| compound | space group | system | functional | remark | result |
|---|---|---|---|---|---|
| tetragonal CaMnO2 (calcium manganese oxide) | P4/mmm, no. 123 | - | DFT-PBEsol | not the ground state | optical reflectance for 589 nm light 24.07 %; refractive index n (λ = 589 nm) 1.551; extinction coefficient at 589 nm 1.290; refractive index n (λ = 193 nm) 1.702; extinction coefficient at 193 nm 0.998 |
| monoclinic Au8Zn2Tl intermetallic | C2/m, no. 12 | - | DFT-r2SCAN | - | electronic DOS in a window of about ±0.4 eV centered on the Fermi energy 0.252 states/eV per atom |
| orthorhombic CO2 | Pbcn, no. 60 | - | DFT (LDA) | - | electron effective mass m* 0.74 m₀ |
| trigonal W2MoSiC4 | P3m1, no. 156 | P3m1 ordered phase, 30% dissimilar pairs | OFR2 | doubtful: it includes the strain energy of another functional's geometry | energy relative to the P3m1 ordering with 20% unlike pairs 0.267 meV/atom |
| monoclinic Na4MgSi2Se6 | C2, no. 5 | -3% uniaxial strain parallel to [100] | DFT-PBEsol | - | energy relative to the unstrained structure 3.944 meV/atom; uniaxial stress (tension positive) -1.690 GPa |
| monoclinic Ta4ReTe10 (tantalum rhenium telluride) | Cm, no. 8 | ε_biax = -2% in the (001) plane | r2SCAN+rVV10 | - | longest Re–neighbour distance in the first coordination sphere 2.714 angstrom; (001) out-of-plane strain 2.047 % |
| monoclinic CuGaTeS | Cc, no. 9 | ε_biax = -1% in the (001) plane | DFT-HSE06 | - | calculated VBM–CBM gap 1.75 eV |
| cubic Ni3CuO (nickel copper oxide) | Pm-3m, no. 221 | - | DFT-PBEsol | - | calculated VBM–CBM gap 0.00 eV |
| TiNbMo5 | Fmm2 | -1% uniaxial strain along [010] | MACE-MPA-0 (machine-learned potential) | - | volume 16.1 Å³ per atom |
| tetragonal ScZr4TiGe4 (scandium zirconium titanium germanide) | P4/m, no. 83 | in the unit cell of ScZr4TiSi4 | HISS+SOC | - | electronic DOS in a window of about ±0.2 eV centered on the Fermi energy 0.530 states/eV per atom |
| LiTiRhGe | F-43m | - | DD-r2SCANH | - | calculated direct gap Eg,dir 2.099 eV |
| monoclinic Cd4SnSiO8 | P2/m, no. 10 | - | DFT-PBEsol | doubtful | reciprocal of the direction-averaged inverse hole effective mass 4.883 m₀ |